compound & space group & theory & result \\
\hline
intermetallic La₂MgAg₄Sn₃ & P4̄m2 & r2SCAN & nearest-neighbour bond length d(Ag–Sn) 2.66 Å; nearest-neighbour bond length d(Mg–Ag) 2.78 Å; nearest-neighbour bond length d(La–Sn) 3.41 Å \\
La3Rh2(CN)2N & I4/mmm & r2SCAN & reflectivity at 450 nm 36 %; reflectivity at 550 nm 33 %; reflectivity at 633 nm 30 %; reflectivity at 650 nm 29 % \\
intermetallic MnAu₃ & P4/mmm & r2SCAN & color coordinate L* 80; a* 0.00; CIELAB b* (+ yellow, − blue) 0.00; C* 0.00 \\
Sc2IrCu & P4/mmm & r2SCAN & reflectivity at 450 nm 36 %; reflectivity at 550 nm 41 %; reflectivity at 633 nm 50 %; reflectivity at 650 nm 51 % \\
silver palladium oxide AgPdO₂ & C2/m & r2SCAN & mean net atomic charge of Ag from Bader analysis 0.56 e; mean net atomic charge of Pd from Bader analysis 1.22 e; mean net atomic charge of O from Bader analysis -0.89 e \\
lanthanum cobalt germanide La₄Co₇Ge₆ & Im3̄m & r2SCAN & cell volume per atom 18 Å³ per atom \\
Hf2Ti4Sn3C3 & C2/c & r2SCAN & mean Bader atomic volume of hafnium 13.4 Å^3; mean Bader atomic volume of titanium 10.0 Å^3; mean Bader atomic volume of tin 26.5 Å^3; mean Bader atomic volume of carbon 14.1 Å^3 \\
BaAgSn3 & I4mm & r2SCAN & 5p orbital population per Ba atom (occupied states) 6.0; band center ε_5p − E_F of occupied Ba states -14.38 eV; 4d orbital population per Ag atom (occupied states) 9.8; band center ε_4d − E_F of occupied Ag states -5.43 eV; 5s orbital population per Sn atom (occupied states) 1.6; band center ε_5s − E_F of occupied Sn states -7.28 eV \\